Calculated properties

compound, functional, remark, result
reaction Zn(N(CH3)2)(C2H5)* → Zn(C2H5)* + N(CH3)2* on W(110), harmonic transition-state theory on rev-vdW-DF2, "this method missed its lab check on barriers; no saddle, as the path falls straight to the products", "decadic logarithm of the forward rate coefficient in s⁻¹ at 200 °C 13.0; decadic logarithm of the forward rate coefficient in s⁻¹ at 300 °C 13.1; decadic logarithm of the forward rate coefficient in s⁻¹ at 400 °C 13.1; log10 of the site-normalized backward rate constant in s⁻¹ at unit coverages, 300 °C 8.1; log10 of the reaction probability per incident gas molecule at 300 °C 0.0"
the reaction CH2CH(CH2)O* + O* → CH2CH(CH)O* + OH* on Mo(111), harmonic transition-state theory on r2SCAN+rVV10//rev-vdW-DF2, the same calculation in rev-vdW-DF2 missed its lab check on barriers, "log10 of the forward rate constant in s⁻¹ at 200 °C, per site at unit coverages -0.4; log10 of the forward rate constant in s⁻¹ at 300 °C, per site at unit coverages 2.0; log10 of the forward rate constant in s⁻¹ at 400 °C, per site at unit coverages 3.6; log10 of the site-normalized backward rate constant in s⁻¹ at unit coverages, 300 °C 4.0"